First-principles data

[r2SCAN+rVV10] (111)-oriented CoSi2 with a bare surface ending in the atomic planes Si, Co, Si, C atom (bonded to N and 3 C; C-N 1.49 Å, C-C 1.53 Å) of intact adsorbed SiH2(NHtBu)2, 0.91 nm⁻² coverage (remark: at best metastable, as a reacted form is lower): height above the adsorbate-free surface's top heavy atom = 4.0 Å
[r2SCAN with a full core hole] amorphous In-Ga-Zn oxide (In:Ga:Zn = 1:3:2), O atom (neighbours Ga at 1.84 Å (which has 4 O), Ga at 1.85 Å (4 O), Zn at 1.97 Å (4 O)), defect-free, quenched sample 2, 1 eV broadening, energy scale calibrated to ZnO's measured peak (remark: such values missed their lab check; a learned potential made the glass): onset of the O K-edge absorption (where the cross-section reaches 0.25 Mb) = 532.85 eV, centroid of the O K-edge absorption (over 528 to 548 eV) = 538.38 eV, peak energy of the O K-edge absorption (1st of 2 peaks) = 535.8 eV, peak energy of the O K-edge absorption (2nd of 2 peaks) = 538.2 eV
[B3LYP-D4/C-PCM] third intermediate in the aqueous cleavage of the Si-Si bond of SiH3-SiH3 (a cluster model of silicon) by water (helped by ethylenediamine), 3 further explicit waters, etchant at 1 mol/L, associative path; at this point: with the bond broken and a new group on the center: Si-Si distance (bond to the leaving group) = 7.741 Å, Si-O distance (new bond) = 1.613 Å, angle between the new bond and the bond to the leaving group = 6 degrees
[DFT-HSE06] amorphous-phase InGaZnO4, O vacancy holding one H (charge 0; as H on metal; the missing O was bonded to 2 In and 1 Zn; nearest metals In at 1.9 Å, In at 2.2 Å, Zn at 2.4 Å, Ga at 3.4 Å and Ga at 3.6 Å) (remark: not checked against measurements; a learned potential made the glass; it may ionize in a larger cell): energy relative to the mean of the two neighbouring charge states (positive if this form is never stable) = 0.28 eV